Computed values

According to GGA-PBEsol, SrCuSbF in P4/nmm has a net moment of 0.00 μB/atom.
According to rev-vdW-DF2, Cu2PbTe3 in P2_1/m has a net moment of 0.00 μB/atom.
At the r²SCAN level, SnFeHf in F-43m shows a net moment of 0.61 μB/atom.
At the r²SCAN level, ordered Na0.5Li0.5ReN2 in P-3m1 shows a net moment of 0.00 μB/atom.
At the r²SCAN level, TiSn in P6/mmm shows a net moment of 0.00 μB/atom.
At the r²SCAN+rVV10 level, KGaH4 (potassium gallium hydride) in I4_1/amd shows a net moment of 0.00 μB/atom.
At the r²SCAN level, PdBa in Cmcm shows a net moment of 0.00 μB/atom.
According to r²SCAN+rVV10, LiAlC2N4 in C2/m has a net moment of 0.00 μB/atom.
According to r²SCAN+rVV10, PbK2H2S3 in Cm has a net moment of 0.00 μB/atom.
According to r²SCAN+rVV10, NaCs2AsI6 in Fm-3m has a net moment of 0.00 μB/atom.
According to r²SCAN, ReSiN2 in R-3m has a net moment of 0.00 μB/atom.
According to r²SCAN, Be2Mo2C3 in P6_3/mmc has a net moment of 0.00 μB/atom.
At the r²SCAN level, K3MoO7P in C2/m shows a net moment of 0.00 μB/atom.
At the r²SCAN level, TeO2 (tellurium dioxide) in P2_1/c shows a net moment of 0.00 μB/atom.
According to GGA-PBEsol, InTiZrC in P-6m2 has a net moment of 0.00 μB/atom.
At the r²SCAN level, ZrZnCu2Te4 in P-42m shows a net moment of 0.00 μB/atom.
At the r²SCAN+rVV10 level, cubic perovskite BaMoO3 in Pm-3m shows a net moment of 0.00 μB/atom.
At the r²SCAN level, TlSbO3 in P-31c shows a net moment of 0.00 μB/atom.
According to r²SCAN, NbAl3O6 in R3m has a net moment of 0.00 μB/atom.
At the r²SCAN level, Cd2Ba2P in R-3m shows a net moment of 0.00 μB/atom.
At the r²SCAN+rVV10 level, Bi2Ag3K3 in R-3m shows a net moment of 0.00 μB/atom.
At the r²SCAN level, Rh2Sb in Fm-3m shows a net moment of 0.00 μB/atom.
At the r²SCAN+rVV10 level, TaSe2Br2 in C2/m shows a net moment of 0.00 μB/atom.
At the r²SCAN level, Sc3B2NS in R3m shows a net moment of 0.00 μB/atom.
According to r²SCAN+rVV10, PdCs2I6 in Fm-3m has a net moment of 0.00 μB/atom.
According to r²SCAN, CrP2 (chromium diphosphide) in C2/c has a net moment of 0.00 μB/atom.
According to r²SCAN, CaCO3 (calcium carbonate) in P6_322 has a net moment of 0.00 μB/atom.
At the r²SCAN+D4 level, Al2CF2 in P-3m1 shows a net moment of 0.00 μB/atom.
At the r²SCAN+rVV10 level, Sr2P2Se6 in P2_1/c shows a net moment of 0.00 μB/atom.
At the r²SCAN+rVV10 level, MnCsP in P4/nmm shows a net moment of 0.00 μB/atom.
At the HSE level, GaSbO4 in P21/c shows a net moment of 0.00 μB/atom.
At the r²SCAN level, AuLaSe2 in Pbcm shows a net moment of 0.00 μB/atom.